When a (110)-oriented CrMo8 surface [I4/mmm] (slab thickness = 13.1 Å) is calculated with SevenNet-l3i5 (machine-learned potential), the surface energy γ is 2.82 J/m2. We ran DFT (r2SCAN) on the (100) surface of VW2GeSi5 [Fmm2] (6.8 Å film) (remark: doubtful) and found that its surface energy γ is 2.16 J/m2. We ran r²SCAN+SOC on a (11-20)-oriented CuPt2Zn surface [R-3m] (slab thickness = 8.3 Å) (remark: doubtful: it includes the strain energy of another functional's geometry) and found that its surface energy γ is 1.80 J/m2. We ran r²SCAN+SOC on a (001)-oriented Ca8Mg2Rh surface [C2/m] (slab thickness = 6.7 Å) (remark: doubtful: it includes the strain energy of another functional's geometry) and found that its surface energy γ is 0.53 J/m2. When a (100)-oriented CuPSiZr surface [P4/nmm] (slab thickness = 3.6 Å) is calculated with DFT (LDA) (remark: doubtful: it includes the strain energy of another functional's geometry), the surface energy γ is 2.01 J/m2. When a (001)-oriented MgO4Ru surface [P2_1/c] (slab thickness = 10.0 Å) is calculated with DFT (PBEsol), the surface energy γ is 1.12 J/m2. When a (010)-oriented Ag3BiCd2O6 surface [C2/m] (slab thickness = 5.1 Å) is calculated with MACE-MPA-0 (machine-learned potential), the surface energy γ is 0.52 J/m2. We ran DFT (LDA) on a (010)-oriented BaCu2Sb2Se6 surface [P-1] (slab thickness = 20.4 Å) (remark: doubtful: it includes the strain energy of another functional's geometry) and found that its surface energy γ is 0.16 J/m2. When a (100)-oriented Ag2Pd5Zr surface [I4/mmm] (slab thickness = 10.1 Å) is calculated with DFT (r2SCAN), the surface energy γ is 1.60 J/m2. When a (110)-oriented AuMgSb surface [F-43m] (slab thickness = 6.8 Å) is calculated with hybrid DFT (HSE06) (remark: doubtful: it includes the strain energy of another functional's geometry), the surface energy γ is 0.69 J/m2. When a (11-20)-oriented AuGa3Sc2 surface [P3m1] (slab thickness = 10.8 Å) is calculated with hybrid DFT (HSE06) (remark: doubtful: it includes the strain energy of another functional's geometry), the surface energy γ is 1.45 J/m2. We ran DFT (PBEsol) on a (11-20)-oriented AlFeMnMoV surface [R3m] (slab thickness = 8.1 Å) and found that its surface energy γ is 2.89 J/m2. We ran SOGGA on a (10-10)-oriented CN2Zr6 surface [P-31m] (slab thickness = 4.9 Å) (remark: doubtful: it includes the strain energy of another functional's geometry) and found that its surface energy γ is 2.14 J/m2. We ran DFT (r2SCAN) on the (100) surface of AgBiF4 [I41md] (11.5 Å film) and found that its surface energy γ is 0.27 J/m2. When a (110)-oriented CoCu4Ni5 surface [P4/mmm] (slab thickness = 3.5 Å) is calculated with EAM (force field), the surface energy γ is 1.78 J/m2. When the (0001) surface of Pt3In [P63/mmc] (9.2 Å film) is calculated with hybrid DFT (HSE06) (remark: doubtful: it includes the strain energy of another functional's geometry), the surface energy γ is 1.46 J/m2.